First-principles data

Within HSE06 on r2SCAN geometries, N on an interstitial site at the Shockley partial with a 30° angle between Burgers vector and dislocation line in Si in Fd-3m (Burgers vector 1/6⟨112⟩, line along ⟨110⟩, glide plane (111), core structure: glide set, with its core atoms paired along the line, one defect per 15.4 Å of line) (remark: the same calculation in r2SCAN missed its lab check) is found to have an Eb to the dislocation (q = 0, Eb > 0 attractive) of 1.21 eV, an Eb to the dislocation (q = +1, Eb > 0 attractive) of 1.22 eV and an Eb to the dislocation (q = -1, Eb > 0 attractive) of 1.39 eV.